Calculated properties

Al4PAsSb2 [Pmm2, no. 25] | MS1 | computed VBM–CBM gap 1.4 eV
Pt3SeS3Te2 [P3m1, no. 156], +2.4% equibiaxial strain in (0001) | r2SCAN+D3(BJ) | average volume per atom 21 A^3/atom
Sr2CaAg [P4mm, no. 99] | HSE06 hybrid DFT | computed VBM–CBM gap 0.0 eV
NaSr2Nb3O10 [P4/mmm, no. 123] | HSE06 hybrid DFT | computed VBM–CBM gap 2.9 eV
InAlPSb [R3m, no. 160], +2.4% uniaxial deformation along [1-100] | r2SCAN meta-GGA | lowest Γ-point phonon frequency excluding acoustic modes (imaginary reported as negative) 33.01 cm-1
Pb2SnSTeSe [Imm2] | r2SCAN meta-GGA | average volume per atom 30 A^3/atom
Mg3HgS4 [P-43m], at 4 GPa | r2SCAN meta-GGA | lowest Γ-point phonon frequency excluding acoustic modes (imaginary reported as negative) 47.81 cm-1 | directionally averaged lattice thermal conductivity κ_L at 300 K 4.129 W/mK | isotropic average of the lattice thermal conductivity tensor at 300 K in the absence of isotopic disorder 4.196 W/mK
Ge2C3 [I-4m2, no. 119] | DFT (PBEsol) | lowest Γ-point phonon frequency excluding acoustic modes (imaginary reported as negative) 109.5 cm-1